VTi2Si2C5 (P3m1, No. 156), in the NbTi2Si2C5 lattice by DFT-r2SCAN -> transverse sound velocity vt of the polycrystalline aggregate 4.551 km/s, elastic Debye temperature θD 656.4 K